When the (001) face of orthorhombic YGeBi (#63) (12.4 Å film) is calculated with vdW-DF-cx, the DOS within ~0.2 eV of E<sub>F</sub> is 0.503 states/eV per atom.

When the (100) face of orthorhombic Ca<sub>2</sub>Ir<sub>2</sub>Ni (#71) (10.8 Å film) is calculated with r2SCAN meta-GGA (remark: doubtful), the DOS within ~0.2 eV of E<sub>F</sub> is 0.709 states/eV per atom.

We ran HSE06 hybrid DFT on the (10-11) face of trigonal PtAg<sub>2</sub> (#164) (11.4 Å film) and found that its DOS within ~0.2 eV of E<sub>F</sub> is 0.295 states/eV per atom.

When tetragonal HfTi<sub>2</sub>V<sub>2</sub>N<sub>5</sub> (#139) is calculated with WC, the DOS within ~0.2 eV of E<sub>F</sub> is 0.555 states/eV per atom.